DFT results

Formula & Symmetry & System & Method & Result \\
\hline
Be₁₆Ge₇P₃₂Si₈Zr & I4̄, no. 82 & - & r2SCANh & net magnetic moment μ 0.0 μB/atom \\
rutile SnO2 & P42/mnm & In on Sn's site & the study of a defect in DD-RSH-CAM (with r2SCAN's lattice and size correction) & DD-RSH-CAM donor ionization energy 3.40 eV; acceptor charge transition level (CTL) of the defect above EV in DD-RSH-CAM 1.82 eV; deepest defect level from the nearest band edge (DD-RSH-CAM) 1.82 eV \\
yavapaiite-type BaGeO₈P₂ & - & start: r²SCAN & G₀W₀@r2SCAN & lowest direct Eg^QP (G0W0 from r2SCAN) 8.08 eV; G₀W₀/r²SCAN gap difference Eg(direct) − Eg(fundamental) 0.09 eV \\
BaRuTeO6 & P312 & - & r²SCAN & density ρ 5.53 g/cm³; energy above the lowest-energy combination of other phases -12 meV/atom; cohesive energy 4.78 eV per atom \\
InScTe₃ & P3m1, no. 156 & - & HSE & calculated E_gap 1.2 eV \\
Li3Ir & Fm-3m & - & r²SCAN & density ρ 6.80 g/cm³; energy above the lowest-energy combination of other phases 271 meV/atom; cohesive energy 2.89 eV per atom; DOS(EF) 0.16 per eV per atom \\
Al₂Co₂Si & P3̄m1, no. 164 & (0001) surface plane, non-spin-polarized & r²SCAN & electron work function 4.4 eV \\
Bi3SbSe6 & P21/m & - & r2SCAN+rVV10 & density ρ 6.93 g/cm³; energy above the lowest-energy combination of other phases 23 meV/atom; cohesive energy 3.02 eV per atom \\